Compound; Space group; System; Functional; Remark; Result
LiGaGe; P63mc; (0001) surface, ending in Li over Ge; DFT-r2SCAN; -; work function 3.1 eV
rhombohedral BaTiO3; R3m; interstitial Fe; r²SCAN with HSE06 band edges; further charges may be stable; full width at half maximum of the emission band at room temperature for hole capture at charge +2 0.65 eV
ThIrAl; P-62m; (11-20) surface, ending in Al over 2 Th; DFT-r2SCAN; -; work function 2.8 eV
double perovskite Ca2MgWO6; -; (001) surface, Ca2O2 termination above 2 O, from the bulk band edges; DFT-r2SCAN; -; VBM depth below vacuum 5.4 eV
double perovskite Sr2GdSbO6; -; (010) surface, O termination above O and SrO, from the bulk band edges; DFT-r2SCAN; -; electron affinity χ 1.8 eV
Pt0.75Mo0.25Se2; P-3m1; chemically disordered alloy; DFT-HSE06; -; theoretical E_gap 0.5 eV
LaInWO6; P-31c; (10-12) surface, O termination above 2 O, from the bulk band edges; DFT-r2SCAN; -; VBM depth below vacuum 7.2 eV
BaMo0.25W0.75O4; I41/a; chemically disordered alloy; DFT-r2SCAN; -; "alloy formation energy relative to the end members 0.1 meV per atom; interaction parameter Ω 0.002 eV per shared site; mass per unit volume 5.98 g cm⁻³; excess volume over the linear Vegard interpolation between end members 0.0 %"
PtP2S6; C2; As at the S position (AsS), Wyckoff position 4c at (0.24, 0.16, 0.24), growth conditions giving the defect its lowest formation energy; r²SCAN+rVV10 with HSE06 band edges; -; "formation energy at the VBM for charge state +1 0.99 eV; formation energy at the VBM for charge state 0 1.49 eV; formation energy at the VBM for charge state -2 4.81 eV"
C12H12HoNaO12; C2221; (001) surface, O termination above O and O, from the bulk band edges; r²SCAN+rVV10; 4f levels left out; VBM depth below vacuum 7.2 eV
Cu3Au-type Mn3Ge; -; neutral vacancy on the Ge sublattice (VGe), germanium-rich environment; DFT-r2SCAN; ends as Mn on Ge's site beside a vacancy of Mn; defect formation energy 2.1 eV
VP2; C2/m; (20-1) surface, P termination above P and V; DFT-r2SCAN; -; specific surface energy 1.5 J/m^2